In the lab, AlN (P63mc) shows a band gap of 6.0 eV (direct).
Task: estimate the GGA-PBE result for wurtzite aluminium nitride (space group P6_3mc).
Answer: theoretical energy gap 4.18 eV

Q: What does GGA-PBE give for Al7CoTi4 (space group Imm2) (-1.5% equibiaxial strain in (001))?
A: The DOS within ~0.4 eV of EF is 0.599 states/eV per atom, the strain energy is 5.020 meV per atom and the average in-plane stress (tensile positive) is -3.675 GPa.